First-principles data

Task: estimate the DSH result for Li2InGaTe4 (I-4).
Answer: calculated maximum gap around the Fermi energy 2.919 eV and calculated HOMO-LUMO gap 2.919 eV